DFT results

amorphous In-Ga-Zn-O (In:Ga:Zn = 1:2:1), O atom (bonded to 1 In and 3 Ga at 1.93 to 2.26 Å), quenched, defect-free, sample ID 6 | HSE06 on r²SCAN geometries (remark: such values missed their lab check; a learned potential made the glass) | quadrupole coupling C_Q of ¹⁷O: 2.23 MHz
amorphous Ga-Zn oxide (Ga:Zn = 1:2), O atom (bonded to 2 Ga and 1 Zn; 2.95 Å from the defect) at an O vacancy holding two H (charge +2; as one H on metal and a hydroxyl; the missing O was bonded to 1 Ga and 3 Zn; nearest metals Ga at 1.7 Å, Zn at 2.1 Å, Zn at 2.3 Å, Zn at 2.9 Å and Ga at 3.4 Å) | HSE06 on r²SCAN geometries (remark: such values missed their lab check; a learned potential made the glass) | quadrupole coupling C_Q of ¹⁷O: 4.48 MHz
amorphous In-Ga-Zn-O (In:Ga:Zn = 3:2:1), O atom (neighbours Zn at 2.00 Å (which has 3 O), Zn at 2.10 Å (4 O), In at 2.10 Å (4 O), In at 2.35 Å (5 O); 2.47 Å from the defect) at an O vacancy holding two H (charge 0; as two H on metals; the missing O was bonded to 1 In, 1 Ga and 1 Zn; nearest metals Ga at 1.8 Å, Zn at 1.9 Å, In at 2.2 Å, Ga at 3.2 Å and Ga at 3.5 Å) | LAK on r²SCAN geometries (remark: such values missed their lab check; a learned potential made the glass; the sign means little, as η is near 1) | quadrupole coupling C_Q of ¹⁷O: 1.01 MHz | field-gradient asymmetry η: 0.83
amorphous GaZnO_x (Ga/Zn = 2/1), O atom (bonded to 2 Ga and 1 Zn; 3.38 Å from the defect) at interstitial H (charge -1; as a hydroxyl; nearest metals Ga at 2.5 Å, Ga at 2.5 Å, Ga at 2.6 Å, Ga at 3.0 Å and Ga at 3.1 Å) | r2SCAN (remark: such values missed their lab check; a learned potential made the glass; metals trap two of the electrons; includes a lasting rearrangement of the glass) | quadrupole coupling C_Q of ¹⁷O: 4.86 MHz | field-gradient asymmetry η: 0.19
amorphous GaZnO_x (Ga/Zn = 1/5), O atom (bonded to 4 Zn; 2.89 Å from the defect) at interstitial H (charge -1; as H on metal; nearest metals Zn at 1.6 Å, Ga at 2.6 Å, Zn at 2.7 Å, Zn at 3.0 Å and Ga at 3.0 Å) | r2SCAN (remark: such values missed their lab check; a learned potential made the glass; usually not the lowest form at this charge; includes a lasting rearrangement of the glass) | quadrupole coupling C_Q of ¹⁷O: -1.63 MHz | field-gradient asymmetry η: 0.83
amorphous InGaO_x (In/Ga = 2/1), O atom (bonded to 3 In and 1 Ga; 3.41 Å from the defect) at interstitial H (charge +1; as a hydroxyl; nearest metals Ga at 2.3 Å, In at 2.4 Å, Ga at 2.6 Å, In at 3.0 Å and In at 3.4 Å) | HSE06 on r²SCAN geometries (remark: such values missed their lab check; a learned potential made the glass) | quadrupole coupling C_Q of ¹⁷O: -3.77 MHz
amorphous In-Ga-Zn-O (In:Ga:Zn = 1:3:2), O atom (bonded to 3 Ga; 3.76 Å from the defect) at interstitial H (charge +1; as a hydroxyl; nearest metals Ga at 2.4 Å, Zn at 2.6 Å, Ga at 2.7 Å, Ga at 2.9 Å and Zn at 3.0 Å) | LAK on r²SCAN geometries (remark: such values missed their lab check; a learned potential made the glass) | quadrupole coupling C_Q of ¹⁷O: 4.31 MHz
amorphous In-Ga-Zn-O (In:Ga:Zn = 1:4:1), O atom (bonded to 3 In and 1 Ga; 3.71 Å from the defect) at an O vacancy holding one H (charge +1; as H on metal; the missing O was bonded to 1 In, 2 Ga and 1 Zn; nearest metals Ga at 1.8 Å, In at 2.3 Å, Ga at 2.8 Å, Zn at 2.9 Å and Zn at 3.2 Å) | r2SCAN (remark: such values missed their lab check; a learned potential made the glass) | quadrupole coupling C_Q of ¹⁷O: 3.17 MHz | field-gradient asymmetry η: 0.21
a-InGaZnO4 at a low density of 4.75 g/cm³, O atom (bonded to 2 In, 1 Ga and 1 Zn; 3.37 Å from the defect) at two interstitial H from a split H2 (charge 0; as one H on metal and a hydroxyl; the metals nearest to either H are Zn at 1.9 Å, In at 1.9 Å, Ga at 2.4 Å, In at 2.5 Å and Zn at 3.2 Å) | LAK on r²SCAN geometries (remark: such values missed their lab check; a learned potential made the glass) | quadrupole coupling C_Q of ¹⁷O: 1.57 MHz
amorphous InZnO_x (In/Zn = 2/1), O atom (bonded to 3 In and 1 Zn; 3.99 Å from the defect) at interstitial H (charge -1; as H on metal; nearest metals In at 1.9 Å, In at 2.0 Å, In at 2.2 Å, In at 3.0 Å and Zn at 3.3 Å) | r2SCAN (remark: such values missed their lab check; a learned potential made the glass; usually not the lowest form at this charge; includes a lasting rearrangement of the glass) | quadrupole coupling C_Q of ¹⁷O: -3.38 MHz | field-gradient asymmetry η: 0.67
amorphous InGaO_x (In/Ga = 1/2), O atom (bonded to 3 Ga at 1.86 to 2.07 Å), quenched, defect-free, sample ID 4 | r2SCAN (remark: such values missed their lab check; a learned potential made the glass; the sign means little, as η is near 1) | quadrupole coupling C_Q of ¹⁷O: 5.47 MHz | field-gradient asymmetry η: 0.99
amorphous InGaO_x (In/Ga = 1/5), O atom (bonded to 1 In and 3 Ga; to 1 In and 2 Ga without the defect; 3.20 Å from the defect) at interstitial H (charge -1; as a hydroxyl; nearest metals Ga at 2.6 Å, In at 2.7 Å, Ga at 2.8 Å, Ga at 3.1 Å and Ga at 3.2 Å) | r2SCAN (remark: such values missed their lab check; a learned potential made the glass; metals trap two of the electrons, and in HSE06 such forms are almost never as stable as charge +1; includes a lasting rearrangement of the glass) | quadrupole coupling C_Q of ¹⁷O: 3.33 MHz | field-gradient asymmetry η: 0.39
amorphous In-Ga-Zn oxide (In:Ga:Zn = 5:1:6), O atom (bonded to 1 In and 3 Zn; 3.33 Å from the defect) at an O vacancy with one H 3.3 Å away (charge -1; as H on metal; the missing O was bonded to 2 In and 2 Zn; the metals nearest to the vacant site are In at 1.6 Å, Zn at 1.8 Å, Zn at 2.0 Å, Zn at 2.3 Å and Zn at 3.6 Å) | HSE06 on r²SCAN geometries (remark: such values missed their lab check; a learned potential made the glass; it may ionize in a larger cell; metals trap two of the electrons, and in HSE06 such forms are almost never as stable as charge +1) | quadrupole coupling C_Q of ¹⁷O: -2.73 MHz
amorphous In-Ga-Zn-O (In:Ga:Zn = 2:3:1), O atom (bonded to 2 In, 1 Ga and 1 Zn; to 2 In and 1 Zn without the defect; 3.85 Å from the defect) at an O vacancy with one H 4.2 Å away (charge -1; as H on metal; the missing O was bonded to 2 In and 2 Ga; the metals nearest to the vacant site are In at 1.6 Å, Zn at 1.8 Å, Ga at 1.9 Å, Ga at 3.1 Å and Ga at 3.6 Å) | LAK on r²SCAN geometries (remark: such values missed their lab check; a learned potential made the glass; it may ionize in a larger cell; metals trap two of the electrons, and in HSE06 such forms are almost never as stable as charge +1) | quadrupole coupling C_Q of ¹⁷O: -1.37 MHz
amorphous Ga-Zn oxide (Ga:Zn = 5:1), O atom (bonded to 3 Ga at 1.84 to 1.93 Å) (the lower in coupling of 2 such), defect-free, quenched sample 3 | r2SCAN (remark: such values missed their lab check; a learned potential made the glass) | quadrupole coupling C_Q of ¹⁷O: 5.94 MHz | field-gradient asymmetry η: 0.18
amorphous In-Ga-Zn-O (In:Ga:Zn = 1:3:6), O atom (bonded to 1 In, 1 Ga and 1 Zn; 3.34 Å from the defect) at interstitial H (charge -1; as a hydroxyl; nearest metals Zn at 2.4 Å, Zn at 2.4 Å, Ga at 2.6 Å, In at 2.7 Å and Ga at 3.0 Å) | LAK on r²SCAN geometries (remark: such values missed their lab check; a learned potential made the glass; metals trap two of the electrons, and in HSE06 such forms are almost never as stable as charge +1; includes a lasting rearrangement of the glass) | quadrupole coupling C_Q of ¹⁷O: 4.15 MHz
amorphous Ga2O3, O atom (bonded to 3 Ga at 1.85 to 1.93 Å) (the lower in coupling of 2 such), quenched, defect-free, sample ID 6 | HSE06 on r²SCAN geometries (remark: such values missed their lab check; a learned potential made the glass) | quadrupole coupling C_Q of ¹⁷O: 4.71 MHz
amorphous In-Ga-Zn-O (In:Ga:Zn = 2:1:3), O atom (bonded to 2 In and 1 Zn; 3.24 Å from the defect) at an O vacancy holding one H (charge -1; as H on metal; the missing O was bonded to 3 In; nearest metals In at 2.1 Å, In at 2.6 Å, In at 2.6 Å, Ga at 2.6 Å and Ga at 3.1 Å) | LAK on r²SCAN geometries (remark: such values missed their lab check; a learned potential made the glass; the structure isn't a minimum in HSE06; it may ionize in a larger cell; metals trap two of the electrons, and in HSE06 such forms are almost never as stable as charge +1) | quadrupole coupling C_Q of ¹⁷O: 3.99 MHz
amorphous InZnO_x (In/Zn = 5/1), O atom (bonded to 2 In and 2 Zn; 2.50 Å from the defect) at an O vacancy holding one H (charge +1; as H on metal; the missing O was bonded to 3 In and 1 Zn; nearest metals In at 1.8 Å, In at 2.0 Å, Zn at 2.2 Å, In at 2.4 Å and In at 3.4 Å) | LAK on r²SCAN geometries (remark: such values missed their lab check; a learned potential made the glass; includes a lasting rearrangement of the glass; the sign means little, as η is near 1) | quadrupole coupling C_Q of ¹⁷O: -2.80 MHz
amorphous In-Ga-Zn-O (In:Ga:Zn = 3:1:1), O atom (bonded to 2 In and 1 Zn; 3.57 Å from the defect) at an O vacancy holding two H (charge +2; as one H on metal and a hydroxyl; the missing O was bonded to 2 In and 1 Ga; nearest metals Ga at 1.7 Å, In at 2.3 Å, In at 2.9 Å, In at 3.3 Å and Zn at 3.4 Å) | r2SCAN (remark: such values missed their lab check; a learned potential made the glass; includes a lasting rearrangement of the glass) | quadrupole coupling C_Q of ¹⁷O: 5.59 MHz | field-gradient asymmetry η: 0.56
amorphous GaZnO_x (Ga/Zn = 1/1), O atom (bonded to 1 Ga and 2 Zn at 1.84 to 1.88 Å), quenched, defect-free, sample ID 3 | HSE06 on r²SCAN geometries (remark: such values missed their lab check; a learned potential made the glass) | quadrupole coupling C_Q of ¹⁷O: 5.14 MHz
amorphous InGaO_x (In/Ga = 1/1), O atom (bonded to 1 In and 2 Ga; 2.79 Å from the defect) at interstitial H (charge -1; as H on metal; nearest metals Ga at 1.5 Å, Ga at 2.6 Å, Ga at 2.9 Å, In at 2.9 Å and Ga at 3.0 Å) | HSE06 on r²SCAN geometries (remark: such values missed their lab check; a learned potential made the glass; usually not the lowest form at this charge; includes a lasting rearrangement of the glass) | quadrupole coupling C_Q of ¹⁷O: 5.96 MHz
amorphous InZnO_x (In/Zn = 1/2), O atom (bonded to 1 In and 3 Zn; 2.65 Å from the defect) at an O vacancy (charge +2; the missing O was bonded to 1 In and 3 Zn; nearest metals Zn at 2.0 Å, Zn at 2.1 Å, Zn at 2.5 Å, In at 2.8 Å and In at 2.9 Å) | LAK on r²SCAN geometries (remark: such values missed their lab check; a learned potential made the glass; includes a lasting rearrangement of the glass) | quadrupole coupling C_Q of ¹⁷O: 3.82 MHz
amorphous InGaO_x (In/Ga = 3/1), O atom (bonded to 2 In and 2 Ga at 1.84 to 2.36 Å), quenched, defect-free, sample ID 6 | HSE06 on r²SCAN geometries (remark: such values missed their lab check; a learned potential made the glass) | quadrupole coupling C_Q of ¹⁷O: -2.72 MHz